DFT-r2SCAN gives Y2ScAlO6 (space group R-3, No. 148) an a-axis length of 5.482 angstrom and a lattice parameter c of 13.08 angstrom. DFT-PBEsol gives Ti4CN3 (space group C2/m, No. 12) an a-axis length of 9.919 angstrom, a b-axis length of 2.987 angstrom, a lattice parameter c of 5.174 angstrom, a density ρ of 5.400 g cm⁻³, a ⟨d_NN⟩ of 2.105 angstrom and a β angle of the conventional unit cell of 100.0 degrees.